First-principles data

compound	symmetry	method	lowest zone-centre optic mode frequency (negative when imaginary) [cm-1]
HfIrSi	Pnma, #62	vdW-DF2	60.17